Q: What does the RPA on the spins' coupling (on r2SCAN+U's orbitals) give for Sr2Cu3O5 (space group Cmmm)?
A: The E_AFM − EFM (RPA) is -193 meV per magnetic atom.